At the DFT (LDA) level, alpha-cristobalite SiO2 [P41212] shows a total energy with respect to the P3121 structure of 11.76 meV/atom.